Within r²SCAN, Sb in place of Si at the interface of SiO2 on Si(111), graded model (0.65×10¹⁴ per cm²) (remark: a nearly equal site gives another shift; includes band bending; an idealized interface; this method failed its lab check) is found to have a dopant-induced potential step at the SiO$_{2}$/Si interface (positive when SiO$_{2}$ bands rise relative to Si) of -0.47 eV. an AgZn/diamond(111) Schottky contact was studied in r²SCAN, where its energy per unit interface area equals 3.71 J m⁻². Within r²SCAN+rVV10 with HSE06 band edges, the 2D heterostructure MoTeS/MoSe$_{2}$ (remark: this method failed a lab check: barrier for holes) is found to have a valence band offset (bottom layer relative to the top layer) of 0.568 eV. Within r²SCAN+rVV10, zircon-type HfSiO$_{4}$(101)/bcc Ta(110) (remark: an idealized interface; this method failed its lab check) is found to have a relaxed-ion A/C of the interface of 0.0 m²/F and an interface contribution to EOT (relaxed ions) of 0.0 angstrom. Sc substituting for Al, Ga or In at the In$_{0.5}$Al$_{0.5}$P/In$_{0.5}$Ga$_{0.5}$P(001) interface (1.55×10¹⁴ per cm²) was studied in HSE, where its impurity segregation energy (interface minus bulk In$_{0.5}$Ga$_{0.5}$P) equals -0.02 eV, its impurity segregation energy (interface minus bulk In$_{0.5}$Al$_{0.5}$P) equals -0.03 eV, its ΔE for solute transfer (bulk In$_{0.5}$Ga$_{0.5}$P → bulk In$_{0.5}$Al$_{0.5}$P) equals 0.01 eV and its shift in band alignment of In$_{0.5}$Al$_{0.5}$P with respect to In$_{0.5}$Ga$_{0.5}$P equals 0.01 eV. rock-salt InTe(100)/tetragonal V$_{8}$N(100) was studied in r²SCAN+rVV10, where its interfacial work of separation equals 2.68 J m⁻², its shortest interatomic distance across the interface equals 2.65 angstrom and its work function difference (film minus the substrate) equals -0.47 eV. Within r²SCAN+rVV10, Pu2C3-type Y$_{2}$C$_{3}$(100)/pyrite-type PtAs$_{2}$(100) is found to have a shortest interatomic distance across the interface of 2.76 angstrom and an interfacial dipole energy of -2.33 eV. monoclinic LuTaO$_{4}$(11-1) contacted by tetragonal TaTe$_{4}$(100) was studied in r²SCAN+rVV10 with HSE06 band edges (remark: this method failed a lab check: a barrier's change between two metals on one substrate), where its n-type Schottky barrier equals 2.96 eV and its p-type Schottky barrier equals 2.75 eV. a Cu/Ga$_{2}$AsSb(001) Schottky contact was studied in r²SCAN, where its energy per unit interface area equals 0.81 J m⁻². Cd0.0625Zn0.9375O/Mg0.375Zn0.625O on GaN(10−10) was studied in HSE06+SOC (remark: this method failed a lab check: barrier for holes), where its valence band offset (first layer relative to the second layer) equals 0.405 eV. Within r²SCAN, a WSi$_{2}$/Si(100) Schottky contact, with segregated Au is found to have an energy per unit interface area of 1.67 J m⁻². Within r²SCAN+rVV10, tetragonal SrGa$_{4}$(112)/tetragonal NbP(101) is found to have an interfacial work of separation of 1.95 J m⁻², a shortest interatomic distance across the interface of 2.38 angstrom and a work function difference (film minus the substrate) of -0.66 eV. Within r²SCAN+rVV10 with HSE06 band edges, Fddd TiSi2(001) on Fm-3m AgBr(111) (remark: this method failed a lab check: a barrier's change between two metals on one substrate) is found to have an n-type Schottky barrier of 1.36 eV and a p-type Schottky barrier of 0.58 eV. the amorphous HfSiO$_{4}$/crystalline TiAlN$_{2}$ interface, with 4.5 O/nm² at the interface was studied in r²SCAN with HSE06 band edges (remark: a learned potential made the glass; doubtful), where its p-type Schottky barrier equals 3.766 eV. tetragonal CuAlS$_{2}$(110)/cubic BeSe(110) was studied in r²SCAN+rVV10, where its interfacial work of separation equals 1.44 J m⁻², its shortest interatomic distance across the interface equals 2.06 angstrom and its dipole at the interface equals 0.07 eV. Within r²SCAN with HSE06 band edges, a Rh/diamond(100) Schottky contact (remark: this method failed its lab check) is found to have an n-type Schottky barrier of 4.29 eV and a p-type Schottky barrier of 1.00 eV. a tetragonal AlGaAs$_{2}$(112) [zincblende (110)]/tetragonal AlInAs$_{2}$(112) [zincblende (110)] heterostructure, coincidence cell 2 was studied in r²SCAN+rVV10 with HSE06 band edges (remark: not checked against measurements), where its valence band offset (film relative to the substrate) equals -0.13 eV and its conduction band offset (film relative to the substrate) equals 0.23 eV. Bi(0001) on Li2SiO3(100) (lithium metasilicate structure) was studied in r²SCAN+rVV10 (remark: this method failed a lab check: a work of adhesion's change between two substrates), where its interfacial work of separation equals 0.22 J m⁻², its interfacial work of adhesion (bounded above by 2γ of the metal) equals 0.22 J m⁻² and its Young–Dupré contact angle equals 106 degrees. Within r²SCAN, the amorphous ZrO$_{2}$/Nb$_{3}$Si interface (remark: a learned potential made the glass) is found to have a work function Φ of the detached electrode of 3.772 eV and an ideal work of separation with unrelaxed surfaces of 2.812 J m⁻². Within r²SCAN+rVV10, Ag(001) on Y2O3(110) (bixbyite structure) is found to have an interface spacing of 2.37 angstrom. the amorphous-SiO$_{2}$/mostly crystalline HfO$_{2}$ interface with an oxide layer of Lu and Al in a 75:25 ratio was studied in r²SCAN (remark: a learned potential made the glass), where its ΔV$_{th}$ equals -0.116 V, its thickness gain equals 2.326 angstrom and its energy relative to the crystalline oxide, normalised per cation equals 0.217 eV. Within dielectric-dependent PBE0, amorphous Al$_{0.5}$Si$_{0.5}$O$_{1.5}$N$_{0.17}$ on GaN (remark: a learned potential made the glass) is found to have a calculated electronic band gap of the insulating layer of 7.489 eV. Within r²SCAN+rVV10, tetragonal HfO$_{2}$(100)/monoclinic Cu$_{2}$SiS$_{3}$(010) is found to have an interfacial work of separation of 1.82 J m⁻², a shortest interatomic distance across the interface of 1.62 angstrom and an interfacial dipole energy of -2.38 eV. Within HSE06+SOC, the interface of Al$_{0.3125}$Ga$_{0.6875}$As$_{0.75}$P$_{0.25}$ with In$_{x}$Al$_{1-x}$P (x = 0.25), strained to AlAs$_{0.4375}$P$_{0.5625}$ (110) is found to have a conduction band offset (second layer relative to the first layer) of -0.344 eV, a valence band offset (first layer relative to the second layer) of 0.673 eV, a calculated bandgap of the first layer of 1.846 eV and a calculated bandgap of the second layer of 2.175 eV. Within r²SCAN, an IrTe$_{2}$/6H-SiC(0001) Schottky contact is found to have an energy per unit interface area of 1.02 J m⁻². Within a dielectric-dependent hybrid+SOC, SrZr0.25Hf0.75O3/BiSc0.75In0.25O3 on SrZr0.25Hf0.75O3(001) is found to have a valence band offset (first layer relative to the second layer) of -1.170 eV, a calculated bandgap of the first layer of 6.275 eV and a calculated bandgap of the second layer of 3.457 eV. Within r²SCAN+rVV10, Fm-3m Au(100) on Fm-3m CrN(100) (remark: this method failed a lab check: work of separation) is found to have an interfacial work of separation of 1.74 J m⁻². Within r²SCAN, Ta2Ni on 4H-SiC(0001) is found to have an energy per unit interface area of 1.20 J m⁻². P42/nmc ZrO2(100) on P213 FeSi(110) was studied in r²SCAN+rVV10, where its interfacial work of separation equals 1.60 J m⁻², its shortest interatomic distance across the interface equals 1.70 angstrom and its interfacial dipole energy equals -2.39 eV. bcc Nb(100)/cubic Mg$_{3}$NF$_{3}$(100) was studied in r²SCAN+rVV10, where its shortest interatomic distance across the interface equals 2.07 angstrom and its interfacial dipole energy equals 1.48 eV. Within r²SCAN, the amorphous-SiO$_{2}$/mostly crystalline HfO$_{2}$ interface with an oxide layer of Gd and Dy in a 75:25 ratio (remark: a learned potential made the glass) is found to have a ΔV$_{th}$ of -0.475 V, a thickness gain of 2.654 angstrom and an energy relative to the crystalline oxide, normalised per cation of -0.159 eV. cubic ZrC(100)/TiSi$_{2}$(010) [Cmcm] was studied in r²SCAN+rVV10, where its interfacial work of separation equals 2.38 J m⁻², its shortest interatomic distance across the interface equals 1.88 angstrom and its work function difference (film minus the substrate) equals -0.13 eV.